gaseous SnMe3(NMe2), name: (dimethylamido)trimethyltin
functional: ωB97X-D3(BJ)
r(Sn-C) (center to ligand): 2.128 Å
r(Sn-N): 2.034 Å
C-Sn-C bond angle (min.): 111 degrees
largest angle subtended at Sn by two C atoms: 113 degrees
minimum bond angle θ(C–Sn–N): 106 degrees
largest C–Sn–N bond angle: 110 degrees

gaseous SnEtCl⁺, doublet, cation of: chloro(ethyl)tin
functional: ωB97X-D3(BJ)
r(Sn-C) (center to ligand): 2.372 Å
r(Sn-Cl): 2.277 Å
C-Sn-Cl bond angle: 99 degrees

gaseous SnMe(NMe2)⁺, doublet, cation of: (dimethylamido)(methyl)tin
functional: ωB97X-D3(BJ)
r(Sn-C) (center to ligand): 2.144 Å
r(Sn-N): 2.218 Å
C-Sn-N bond angle: 89 degrees

gaseous SnMe2Br2, name: dibromodimethyltin
functional: ωB97X-D3(BJ)
r(Sn-C) (center to ligand): 2.114 Å
r(Sn-Br) (center to ligand): 2.463 Å
bromine–tin–bromine angle: 106 degrees
minimum bond angle θ(Br–Sn–C): 107 degrees
largest Br–Sn–C bond angle: 108 degrees
carbon–tin–carbon angle: 120 degrees

gaseous SnMe3(SiMe3), name: trimethyl(trimethylsilyl)tin
functional: ωB97X-D3(BJ)
r(Sn-C) (center to ligand): 2.142 Å
r(Sn-Si): 2.535 Å
carbon–tin–carbon angle: 107 degrees
C-Sn-Si bond angle: 112 degrees

gaseous SnEtCl3
functional: PBE0-D3(BJ)
Sn-L bond length (L bound through C): 2.131 Å
Sn-L bond length (L bound through Cl): 2.316 Å
IAO charge on the central Sn: 1.26 e
QTAIM atomic charge q(Sn) at the central atom: 1.90 e

gaseous SnMe2(NH2)2⁺, doublet, cation of: diamidodimethyltin
functional: ωB97X-D3(BJ)
r(Sn-C) (center to ligand): 2.092 Å
r(Sn-N) (center to ligand): 2.065 Å
carbon–tin–carbon angle: 130 degrees
C-Sn-N bond angle: 109 degrees
nitrogen–tin–nitrogen angle: 77 degrees

gaseous SnMe2F⁺, singlet, cation of: fluorodimethyltin
functional: ωB97X-D3(BJ)
r(Sn-C) (center to ligand): 2.088 Å
r(Sn-F): 1.885 Å
carbon–tin–carbon angle: 145 degrees
C-Sn-F bond angle: 108 degrees

gaseous SnMe2Br2⁻, doublet, anion of: dibromodimethyltin
functional: ωB97X-D3(BJ)
r(Sn-C) (center to ligand): 2.160 Å
r(Sn-Br) (center to ligand): 2.718 Å
bromine–tin–bromine angle: 162 degrees
minimum bond angle θ(Br–Sn–C): 95 degrees
largest Br–Sn–C bond angle: 96 degrees
carbon–tin–carbon angle: 106 degrees

gaseous SnMeCl2⁺, singlet, cation of: dichloro(methyl)tin
functional: ωB97X-D3(BJ)
r(Sn-C): 2.096 Å
r(Sn-Cl) (center to ligand): 2.231 Å
C-Sn-Cl bond angle: 124 degrees
chlorine–tin–chlorine angle: 112 degrees

gaseous SnMe(OMe)3⁻, doublet, anion of: trimethoxo(methyl)tin
functional: ωB97X-D3(BJ)
r(Sn-C) (center to ligand): 2.156 Å
center-to-ligand d_min(Sn–O): 2.033 Å
center-to-ligand d_max(Sn–O): 2.118 Å
minimum bond angle θ(C–Sn–O): 93 degrees
largest C–Sn–O bond angle: 105 degrees
O-Sn-O bond angle (min.): 92 degrees

gaseous SnMeCl⁺, doublet, cation of: chloro(methyl)tin
functional: ωB97X-D3(BJ)
r(Sn-C): 2.223 Å
r(Sn-Cl): 2.260 Å
C-Sn-Cl bond angle: 109 degrees